Calculated properties

Q: What does ωB97X-D3(BJ) give for the gas-phase conversion of VCl₄ to V(SiCl₃)Cl₃ via silylation by SiHCl₃ with release of HCl?
A: The d(V–Si) of the new bond in the first product is 2.42 Å, the V–Si Mayer bond order in the first product (new bond) is 0.91, the Hirshfeld partial charge on the V atom of the first product is 0.27 e, the length of the newly formed H–Cl bond in the second product is 1.28 Å and the Mayer bond order of the new H-Cl bond in the second product is 0.99.